Computed values

| Crystal | Symmetry | Case | Functional | Remark | Result |
|---|---|---|---|---|---|
| In$_2$SeI$_4$ | I4/mmm, No. 139 | - | r2SCAN | - | volume 41.5 Å³/atom |
| HfZrSe$_3$Te | P3m1, No. 156 | ε_[1$\bar{1}$00] = -2.25%, uniaxial | rVV10 | without LO-TO splitting | highest zone-center phonon 241 cm-1 |
| CoNiGe4 | R-3m | at 5 GPa | r2SCAN | - | lattice constant a 3.932 Å; lattice constant c 19.29 Å; density 7.870 g/cm³; mean distance to the nearest neighbour 2.393 Å; shortest distance from Co to its first shell of neighbours 2.381 Å; longest distance from Co to its first shell of neighbours 2.399 Å |
| Fr2GeCl4 | I4/mmm | - | BLYP+SOC | - | volume 39.3 Å³/atom |
| Al$_2$Ga$_2$GeSb$_2$Te | C2, No. 5 | - | PBEsol | doubtful | mean electronic relative permittivity 14.41; long-wavelength refractive index (mean over directions) 3.796 |
| CdInGa$_4$ | I$\bar{4}$m2, No. 119 | - | r2SCAN | - | volume 20.9 Å³/atom |
| K$_2$Na$_2$OSe | P4mm, No. 99 | (100) in-plane biaxial strain of -1.6% | HSE06 | - | calculated band gap 2.88 eV |
| NaAg$_2$AlF$_6$ | Fm$\bar{3}$m, No. 225 | - | r2SCAN | - | formation energy -2.65 eV/atom |
| CdZn$_4$SeTe$_4$ | R3m, No. 160 | - | PBEsol | - | elastic Debye temperature 212.8 K |
| Ni$_5$GeGa | P4/mmm, No. 123 | - | BLYP | - | density of states within about 0.2 eV of the Fermi level 1.052 states/eV per atom |
| Mg$_4$In$_3$Ga | P4/mmm, No. 123 | - | HSE03 | - | calculated band gap 0.00 eV |
| RbCdIrBr$_6$ | P312, No. 149 | - | r2SCAN | - | highest zone-centre vibration of the computed cell 218.0 cm⁻¹ |
| CrRu$_2$Sn | R$\bar{3}$m, No. 166 | - | PBEsol | - | volume 14.5 Å³/atom |
| TaNbCN | Pmn21 | - | HSE06 | doubtful: it includes the strain energy of another functional's geometry | formation energy -0.93 eV/atom |
| GaBNAs | P$\bar{6}$m2, No. 187 | under 0.5 GPa pressure | rev-vdW-DF2 | - | volume 15.9 Å³/atom |
| K$_2$AuCuTe$_2$ | C2/m, No. 12 | - | TASK | - | calculated band gap 2.09 eV |
| CaNiC | P4$_2$/mmc, No. 131 | - | PBEsol | - | elastic constant C33 125.4 GPa; elastic constant C44 32.99 GPa; Poisson's ratio (Hill average) 0.296; longitudinal speed of sound in a polycrystal 6.479 km/s; transverse speed of sound in a polycrystal 3.489 km/s; elastic Debye temperature 466.2 K |
| MgCdSSe | Pmm2, No. 25 | (010) in-plane biaxial strain of -0.8% | PBEsol | - | calculated band gap 1.55 eV |
| Ta$_6$IrPd | I4/mmm, No. 139 | - | r2SCAN | - | formation energy -0.25 eV/atom |
| TiSnGe2O8 | Imm2 | - | HSE06 | - | calculated smallest direct gap 3.489 eV |
| Nb$_2$Mo | I4/mmm, No. 139 | - | HSE06 | - | calculated band gap 0.00 eV |
| MgPd$_5$As | P4/mmm, No. 123 | - | HSE06 | - | calculated band gap 0.00 eV |
| SnHg$_5$Se$_5$Te | P3m1, No. 156 | - | PET-OMat-S (machine-learned potential) | without LO-TO splitting | highest zone-center phonon 141 cm-1 |
| TiVGe$_2$Si$_2$ | C2, No. 5 | - | PBEsol | - | resistivity at 300 K 16.4 μΩ cm |